Computed values

According to HSE06, a P-on-Te substitution (PTe) in a sheet of ScTeI (1 of 12 replaced) has a calculated largest spacing between adjacent energy levels near the Fermi level of 1.470 eV and a calculated gap between the highest occupied and lowest unoccupied levels of 0.000 eV.

According to HSE06, the barium copper vanadium sulfide Ba2Cu3VS6 [C2/c] has a calculated largest spacing between adjacent energy levels near the Fermi level of 1.552 eV and a calculated gap between the highest occupied and lowest unoccupied levels of 1.552 eV.